When Ce incorporated on the Hf sublattice (CeHf) in hafnium zirconate (P-1) (ordered phase of the alloy) is calculated with DFT-r2SCAN, the no. of unpaired e⁻ (charge 0) is 0.0, the no. of unpaired e⁻ (charge -1) is 1 and the Ce site-projected magnetic moment inside the PAW augmentation sphere, defect charge -1 is 0.91 Bohr magnetons. We ran r2SCAN+rVV10 on Cu incorporated on the Al sublattice (CuAl) in GaAlSb2 (P-4m2) (ordered phase of the alloy) (remark: the spin is unsure) and found that its no. of unpaired e⁻ (charge -1) is 1, its no. of unpaired e⁻ (charge -2) is 0.0 and its Cu site-projected magnetic moment inside the PAW augmentation sphere, defect charge -1 is 0.09 Bohr magnetons.